First-principles data

| compound | space group | method | density of states N(E) averaged over approximately EF ± 0.4 eV [states/eV per atom] |
|---|---|---|---|
| tetragonal Au2Y5Sb | I4/mcm, No. 140 | optB88-vdW | 0.922 |